Computed values

When AlIn₃P₃Sb (#25) (+3% biaxial strain in the (100) plane) is calculated with PET-OMat-S+D3(BJ) (machine-learned potential), the frequency of the lowest Γ-point optical mode (negative values denote imaginary frequencies) is 59.16 cm-1.
We ran HSEsol+SOC on Pt₃SrTl₂ (#191) (remark: without LO-TO splitting) and found that its ω_max(Γ) is 187 cm-1.
We ran r2SCAN meta-GGA on Al₂N₅Sc₂Y (#160) and found that its calculated band-gap energy is 0.56 eV.
We ran r2SCAN meta-GGA on CdGe₂O₁₀Si₂Zn (#5) and found that its maximum zone-centre phonon frequency ω_max of the modelled cell is 936.8 cm-1.